Calculated properties

(111)-oriented FeNaK2O3 surface in Cmme, top layer KNa, then O and, on the other side, top layer K, then O | r2SCAN+U | mean surface energy: 0.66 J/m² | filled surface states above valence top: 0.50 eV | empty surface states below conduction bottom: 1.65 eV | mean tensile surface stress averaged over directions: 0.2 N/m
(001)-oriented In2Au surface in P2_1/m, top layer In, then Au | r2SCAN | mean surface energy: 0.55 J/m² | mean tensile surface stress averaged over directions: 0.7 N/m
(101)-oriented Al3CuPr surface in I4mm, top layer Al, then Cu and, on the other side, top layer Pr, then Al and Al | r2SCAN | mean surface energy: 1.62 J/m² | mean tensile surface stress averaged over directions: 0.4 N/m
(101)-oriented RhBaN surface in P4_2/mmc, top layer Ba, then RhN2 and, on the other side, top layer Rh, then Ba | r2SCAN | mean surface energy: 0.99 J/m² | mean tensile surface stress averaged over directions: 0.9 N/m
(001)-oriented Ge7Si25 surface in P1, top layer Ge3Si, then 4 Si and, on the other side, top layer GeSi3, then GeSi3 and 4 Si | r2SCAN | mean surface energy: 1.56 J/m² | mean tensile surface stress averaged over directions: 0.8 N/m
(001)-oriented ZnCu2GeTe2S2 surface in Fmm2, top layer a half-occupied layer of Te, then 2 Cu and, on the other side, top layer a half-occupied layer of Te, then Ge | r2SCAN | mean surface energy: 0.48 J/m² | mean tensile surface stress averaged over directions: 0.8 N/m
ScPd5S in P4/mmm, (101) surface, ending in Pd over Pd and Pd and, on the other side, ending in Pd over Pd and ScS | r2SCAN | mean surface energy: 1.39 J/m² | mean tensile surface stress averaged over directions: 0.6 N/m
(0001)-oriented InPdLa surface in P-62m, top layer Pd2In3, then La3Pd and, on the other side, top layer La3Pd, then Pd2In3 | r2SCAN | mean surface energy: 1.20 J/m² | mean tensile surface stress averaged over directions: 0.7 N/m
La3Te4 in I-43d, (211) surface, ending in Te over Te and La and, on the other side, ending in Te over La | r2SCAN+rVV10 | mean surface energy: 0.66 J/m² | mean tensile surface stress averaged over directions: 0.7 N/m
YbFe2Ge2 in I4/mmm, (001) surface, ending in Yb over Ge and, on the other side, ending in Ge over 2 Fe | r2SCAN | mean surface energy: 1.49 J/m² | mean tensile surface stress averaged over directions: 0.8 N/m
(100)-oriented Sn4Pd2CaSr surface in Amm2, top layer Sn, then CaPd and, on the other side, top layer Sn, then SrPd | r2SCAN | mean surface energy: 0.76 J/m² | mean tensile surface stress averaged over directions: 1.6 N/m
(010)-oriented triclinic WO3 surface, top layer 2 O, then W2O3 and, on the other side, top layer 2 O, then W2O4 | r2SCAN | mean surface energy: 0.60 J/m² | empty surface states below conduction bottom: 0.33 eV | mean tensile surface stress averaged over directions: 2.2 N/m
(10-10)-oriented Sn3In3Y10 surface in P-62m, top layer 2 Y, then 2 Y and InSn and, on the other side, top layer Y2InSn, then 2 Y | r2SCAN | mean surface energy: 1.13 J/m² | mean tensile surface stress averaged over directions: 0.7 N/m
(001)-oriented MnW3B4 surface in Pmm2, top layer B, then W and, on the other side, top layer B, then W, W, B, B and Mn | r2SCAN | mean surface energy: 2.59 J/m² | mean tensile surface stress averaged over directions: 4.2 N/m
(101)-oriented Ga5Fe surface in I4/mcm, top layer Ga, then Fe and, on the other side, top layer 3 Ga, then Ga | r2SCAN | mean surface energy: 1.02 J/m² | mean tensile surface stress averaged over directions: 0.2 N/m
(10-10)-oriented InPtSc surface in P-62m, top layer InPtSc, then In and, on the other side, top layer In, then Pt | r2SCAN | mean surface energy: 1.48 J/m² | mean tensile surface stress averaged over directions: 1.3 N/m